adsorbate reaction HF* + O* ⟶ OH* + F* on the (110) surface of molybdenum | harmonic transition-state theory on rev-vdW-DF2 (remark: this method missed its lab check on barriers) | log10 of the forward rate constant in s⁻¹ (200 °C, per site at unit coverages) 12.4 | log10 of the forward rate constant in s⁻¹ (300 °C, per site at unit coverages) 12.2 | log10 of the forward rate constant in s⁻¹ (400 °C, per site at unit coverages) 12.1 | log10 of the backward rate constant in s⁻¹ (300 °C, per site at unit coverages) 9.0
reaction Ru(dmbd)(CO)3* → Ru(dmbd)(CO)2* + CO* on Ru(0001) precovered with 0.6 dmbd per nm², 1.59 nm² cell, dmbd: 2,3-dimethylbutadiene | harmonic transition-state theory on r²SCAN+rVV10//rev-vdW-DF2 (remark: the same calculation in rev-vdW-DF2 missed its lab check on clean surfaces' barriers; a ligand is bound by another atom than usual; may be too fast, as any rise to the separated fragments isn't counted) | log10 of the forward rate constant in s⁻¹ (200 °C) 10.9 | log10 of the forward rate constant in s⁻¹ (300 °C) 11.2 | log10 of the forward rate constant in s⁻¹ (400 °C) 11.4